tetragonal ScOF (P4$_{1}$2$_{1}$2, #92) / hybrid DFT (HSE06) / lattice parameter along the a axis: 4.884 Å / unit-cell edge length c: 6.370 Å
wurtzite InP (P63mc), Ni substituting for In, 1 in 18 / DFT (r2SCAN) / lattice parameter along the a axis: 4.136 Å / unit-cell edge length c: 6.786 Å / ⟨d$_{NN}$⟩ (dopant site, 4-fold coordination): 2.281 Å / change in average atomic volume: -2.241 %
NaLaTi2O6 (R3) / DFT (r2SCAN) / lattice parameter along the a axis: 5.468 Å / unit-cell edge length c: 13.38 Å
Al3NPAs (P1) / DFT (r2SCAN) / lattice parameter along the a axis: 3.630 Å / unit cell dimension b: 5.984 Å / unit-cell edge length c: 9.723 Å
monoclinic ordered In$_{0.5}$Ga$_{0.5}$P$_{0.75}$As$_{0.25}$ (Pm, #6) / DFT (r2SCAN) / lattice parameter along the a axis: 7.027 Å / unit cell dimension b: 4.046 Å / unit-cell edge length c: 13.46 Å
monoclinic Mo$_{5}$Nb (C2/m, #12) / DFT (r2SCAN) / lattice parameter along the a axis: 9.506 Å / unit cell dimension b: 4.496 Å / unit-cell edge length c: 5.484 Å
trigonal In$_{3}$Pt$_{2}$ (P$\bar{3}$m1, #164), point defect Fe$_\text{In}$ (6-fold site), 16.7% Fe doping / DFT (r2SCAN) / lattice parameter along the a axis: 4.462 Å / unit-cell edge length c: 5.610 Å / ⟨d$_{NN}$⟩ (dopant site, 6-fold coordination): 2.703 Å / change in average atomic volume: -3.801 %
hexagonal CuNiSr$_{2}$Sb$_{2}$ (P$\bar{6}$m2, #187), point defect Fe$_\text{Ni}$, substituted fraction x = 1/4 / DFT (r2SCAN) / lattice parameter along the a axis: 4.436 Å / unit-cell edge length c: 9.155 Å / ⟨d$_{NN}$⟩ (dopant site, 3-fold coordination): 2.607 Å / change in average atomic volume: 0.972 %
Ba2Ir2BSn2 (C2/m), Sb substituting for Sn, 1 in 8 / DFT (r2SCAN) / lattice parameter along the a axis: 12.43 Å / unit cell dimension b: 4.586 Å / unit-cell edge length c: 8.154 Å / ⟨d$_{NN}$⟩ (dopant site, 3-fold coordination): 2.641 Å / change in average atomic volume: 0.015 %
Y$_{2}$OBr$_{2}$, nanosheet / DFT (r2SCAN) / lattice parameter along the a axis: 3.906 Å / unit cell dimension b: 6.667 Å / vertical height h between the lowest and highest atoms: 6.760 Å
FePtPd2 (P4/mmm) / DFT (PBEsol) / lattice parameter along the a axis: 3.824 Å / unit-cell edge length c: 3.861 Å
FeCo4 (P-3m1), Ru substituting for Fe, 16.7% Ru / DFT (r2SCAN) / lattice parameter along the a axis: 2.487 Å / unit-cell edge length c: 20.62 Å / ⟨d$_{NN}$⟩ (dopant site, 12-fold coordination): 2.551 Å / change in average atomic volume: 0.683 %